Simulation summary

According to vdW-DF2, SF₆ on the bare TiN(100) surface (coverage 0.86 per nm², reacted: split into SF2 (unbound) and 4 × F (on Ti), 4 S-F bonds opened) has a shortest bond from adsorbate F to surface Ti of 1.82 Å.